SrMg5Bi4 (space group P-3m1, No. 164), p-type conduction; r2SCAN + SOC (remark: The undoped crystal's own electrons and holes change the coefficient by 10 μV/K or more up to 10¹⁹ per cm³ at 300 K, up to 10²⁰ at 600 K and up to 10²⁰ at 900 K, and the second set's often at heavier doping and lower temperature too. Those values, of which some even have their sign reversed, hang on the gap, and on giving electrons and holes the same relaxation time. r2SCAN usually makes a gap too narrow. HSE06 gives these bands no gap); S (300 K, doping 1e+18 cm⁻³) -22 μV/K
Sn5TeSe4 (space group C2/m, No. 12), conduction electrons; HSE06 + SOC; S (300 K, doping 1e+21 cm⁻³) -32 μV/K
Ba2Lu2O5 (space group P4/mmm, No. 123), p-type conduction; HSE06 + SOC; S (300 K, doping 1e+18 cm⁻³) 619 μV/K; S (300 K, doping 1e+19 cm⁻³) 421 μV/K; S (300 K, doping 1e+20 cm⁻³) 232 μV/K; S (300 K, doping 1e+21 cm⁻³) 131 μV/K
Cd5TeS4 (space group R3m), holes; r2SCAN + SOC (remark: The undoped crystal's own electrons and holes change the coefficient by 10 μV/K or more up to 10¹⁹ per cm³ at 300 K, up to 10¹⁹ at 600 K and up to 10²⁰ at 900 K, and the second set's often at heavier doping and lower temperature too. Those values, of which some even have their sign reversed, hang on the gap, and on giving electrons and holes the same relaxation time. r2SCAN can close a real gap. HSE06 gives these bands a gap of 0.31 eV); S (300 K, doping 1e+18 cm⁻³) 3 μV/K
BeS (space group P63mc), holes; HSE06 + SOC; S (300 K, doping 1e+18 cm⁻³) 523 μV/K; S (300 K, doping 1e+19 cm⁻³) 328 μV/K; S (300 K, doping 1e+20 cm⁻³) 162 μV/K; S (300 K, doping 1e+21 cm⁻³) 70 μV/K
alpha-Y2Si2O7 (space group P-1), electrons; HSE06 + SOC; S (300 K, doping 1e+21 cm⁻³) -5 μV/K
BaZnSi (space group P63/mmc), holes; HSE06 + SOC; S (300 K, doping 1e+21 cm⁻³) 2 μV/K
NaTa3N5 (space group Cmcm, No. 63), conduction electrons; HSE06 + SOC; S (300 K, doping 1e+21 cm⁻³) 8 μV/K
LuBiO4 (space group C2/c, No. 15), p-type conduction; HSE06 + SOC; S (300 K, doping 1e+18 cm⁻³) 668 μV/K; S (300 K, doping 1e+19 cm⁻³) 470 μV/K; S (300 K, doping 1e+20 cm⁻³) 277 μV/K; S (300 K, doping 1e+21 cm⁻³) 114 μV/K
Ba2SnTe2S2 (space group P21/m, No. 11), p-type conduction; HSE06 + SOC; S (300 K, doping 1e+21 cm⁻³) 20 μV/K
ZnS (space group P3m1, No. 156), p-type conduction; r2SCAN + SOC; S (300 K, doping 1e+18 cm⁻³) 557 μV/K; S (300 K, doping 1e+19 cm⁻³) 362 μV/K
tetragonal ZnP2, p-type conduction; r2SCAN + SOC; S (300 K, doping 1e+21 cm⁻³) 69 μV/K